First-principles data

HSE run on ScGaO3 (space group C2/m, No. 12) finished: HSE06 minimum same-k energy spacing from the lowest conduction band to the next near the conduction band minimum (up to 5 eV) = 0.68 eV